Simulation summary

formula & symmetry & functional & remark & mean electron mass [m_e] \\
\hline
TlGeGaF6 & P3 & WC & - & 0.95 \\
BaCa2Sb2 & P-3m1 & LDA & - & 0.48 \\
rhombohedral ordered AlSe0.5S0.5 & R3m & LDA & - & 0.43 \\
orthorhombic Be3SO2 & Cmc21 & r²SCAN & - & 0.75 \\
orthorhombic ordered Cs0.75K0.25I & Cmmm & r2SCAN+D4 & - & 0.36 \\
orthorhombic Al3B2As5 & Imm2 & HSE06 & doubtful & 0.31 \\
orthorhombic PbMg4Se5 & Imm2 & r²SCAN & - & 0.71 \\
TiSi5C6 & R3 & MS1 & - & 0.68 \\